Calculated properties

Calculations on the Ti_Hf–Li_i pair in monoclinic HfO2 (space group P2_1/c) (charge state +1) with r²SCAN (remark: such values missed their lab check, which had only other elements) yield a defect-induced change in the 4f binding energy of one hafnium atom 3.0 Å from the center of the defect (initial-state model, relative to the perfect crystal) of 0.22 eV, a defect-induced change in the 4f binding energy of one hafnium atom 3.3 Å from the center of the defect (initial-state model, relative to the perfect crystal) of 0.34 eV, a defect-induced change in the 4f binding energy of one hafnium atom 3.4 Å from the center of the defect (initial-state model, relative to the perfect crystal) of 0.21 eV, a defect-induced change in the 4f binding energy of one hafnium atom 3.6 Å from the center of the defect (initial-state model, relative to the perfect crystal) of 0.35 eV and a defect-induced change in the 4f binding energy of one hafnium atom 3.7 Å from the center of the defect (initial-state model, relative to the perfect crystal) of 0.26 eV.
With rev-vdW-DF2//r2SCAN+rVV10, we obtain for the removal of one surface atom as AlBr3(g) on AlN(10-10), with one OH on each top Al and one H on each top N, after replacing 6.5 OH per nm² by Br (0.93 nm² cell) (remark: not checked against measurements; an upper bound; the starting surface has a lower form) an E_removal (easiest site found, any ligands from the surface) of 4.17 eV.
With r2SCAN+rVV10, we obtain for Mg/Ta co-substituted Pca2₁ ZrO2 (Mg on 6.25% of cation sites, Ta on 12.5% of cation sites) (fully relaxed Zr26Ta4Mg2O64 supercell, one special quasi-random structure) a mean qB(Ta) of 3.03 e, a mean qB(Zr) of 2.69 e, a mean qB(Mg) of 1.78 e and a mean qB(O) of -1.34 e.
Calculations on HCOOH* → COOH* + H* on Ru(10-15) with 2.4 nm⁻² of preadsorbed N,N'-dimethylacetamidinate (1.69 nm² cell, Me-amd: N,N'-dimethylacetamidinate) with r2SCAN+rVV10//rev-vdW-DF2 (remark: the same calculation in rev-vdW-DF2 missed its lab check on clean surfaces' barriers; no saddle, as the path falls straight to the products; the top lies below the separated reactants or products) yield a barrier along the proposed path, relative to the adsorbed reactant of -0.02 eV and a proposed-path E_max relative to infinitely separated product adsorbates of 1.18 eV.
Calculations on a surface O atom (bonded to Ge, and to Hf of the adsorbate; 0.1 Å above the adsorbate-free surface's top heavy atom) beside reacted HfCp(NMe2)3 (turned into C11H24HfN3 (with H from the slab, on O)) on OH/H-terminated Ge(100)-(2×1) (one of each per dimer, all OH on the same side of the dimer row) (adsorbed at an areal density of 0.78/nm²) with r2SCAN on r2SCAN+rVV10 geometries (remark: other products may be lower) yield an initial-state Bader charge of O (no core hole) of -1.26 e and a Bader charge of O with the core hole (hole charge included) of -0.77 e.
Calculations on the reaction CO* → C* + O* on Ru/Si-terminated CsCl-type RuSi(110) precovered with 14.4 Si per nm² (supercell area of 0.97 nm²) with optB88-vdW//rev-vdW-DF2 (remark: the same calculation in rev-vdW-DF2 missed its lab check on clean surfaces' barriers; an adsorbed state may be short-lived; the surface itself rearranges) yield a forward activation barrier from the adsorbed reactant of 1.04 eV.
Calculations on atomic N adsorbed on bare 4H-SiC(11-20) (areal density of adsorbates: 0.93 nm⁻²) with r2SCAN+rVV10 (remark: this method missed its lab check; a bond of the surface opens) yield a ΔE_ads (negative means binding) of -4.46 eV and an adsorption energy with respect to 1/2 N2(g) of 0.34 eV.
Calculations on the Li_Ga–O_N pair in GaN (charge 0, spin 1/2, about Cs symmetry, nucleus: Ga with 4 N at 1.93 to 1.95 Å, 1.94 Å from the atom with the most spin) with DD-PBE0 on HSE06 geometries yield a ⁶⁹Ga quadrupolar coupling constant CQ of 11.7 MHz and a net spin within the atom's Voronoi cell of -0.004 electrons.
Calculations on the band of the bend of OH bonded to Si (mixed with the Si-O stretch of OH bonded to Si; motion of the slab's own bonds; the higher in wavenumber of 2 such; one mode per cell) at the reacting site before the step O-HfCl3* + Me2NNH2 → O-HfCl2(NHNMe2)* + HCl (earlier: HfCl4 binds at O-H and loses Cl as HCl) on α-cristobalite SiO2(101) with 4.9 single silanols per nm² (1.6 nm² cell) with rev-vdW-DF2 (remark: not checked against measurements) yield a surface-normal component of the infrared intensity per cell of 1.4 km/mol.
Calculations on Al(N(CH3)2)(acac) adsorbed on Al/Ru-terminated RuAl(110) (acac: acetylacetonate) with optB88-vdW//rev-vdW-DF2 (remark: the same calculation in rev-vdW-DF2 missed its lab check) yield a formation energy relative to Al(s), CH4(g), H2O(g), NH3(g) and H2(g) of 2.31 eV.
With PBEsol on r2SCAN geometries, we obtain for an O vacancy (2.1 Å into the orthorhombic Hf0.5Zr0.5O2 from the electrode's outer plane that the polarization points towards; nearest its centre are O at 1.8 Å, Zr at 2.2 Å and Zr at 2.3 Å) in a stack of orthorhombic Hf0.5Zr0.5O2 capacitor with W(001) electrodes and 6.0 excess oxygen atoms per nm² (remark: atoms' shifts narrowly missed their lab check; one small model of the interface; the stack has a lower, rebuilt form) a defect-induced initial-state O 1s core-level shift for one atom 1.8 Å from the defect center of 0.40 eV, a defect-induced initial-state Zr 3d core-level shift for one atom 2.2 Å from the defect center of 0.20 eV, a defect-induced initial-state Zr 3d core-level shift for one atom 2.3 Å from the defect center of 0.29 eV, a defect-induced initial-state O 1s core-level shift for one atom 2.3 Å from the defect center of 0.60 eV, a defect-induced initial-state W 4f core-level shift for one atom 2.4 Å from the defect center of -0.17 eV and an initial-state O 1s BE shift due to the defect for the atom with the lower of 2 distinct values 2.6 Å from its center of 0.11 eV.
Calculations on cyclo[CCHCHCHCH]* → CHCHCHCHC* on Si-terminated Mo5Si3(110) with r2SCAN+rVV10//rev-vdW-DF2 (remark: not checked against measurements) yield an energy of reaction with all species adsorbed separately of 0.04 eV.